crystal & symmetry & method & bulk modulus K [GPa] \\
\hline
MgSc$_{3}$Se & No. 65 & MACE-MPA-0 (machine-learned potential) & 59 \\